Calculated properties

r2SCAN+rVV10 with HSE06 band edges gives a face-centered cubic Al(100) contact on orthorhombic CaTiO3(010) (remark: this method failed a lab check: a barrier's change between two metals on one substrate) an n-type barrier height of 0.235 eV and a p-type barrier height of 3.69 eV.

r2SCAN+rVV10 with HSE06 band edges gives an inverse perovskite Ti3AlN(100) contact on zinc-blende BN(100), coincidence cell 2 (remark: this method failed a lab check: a barrier's change between two metals on one substrate) an n-type barrier height of 2.30 eV and a p-type barrier height of 3.49 eV.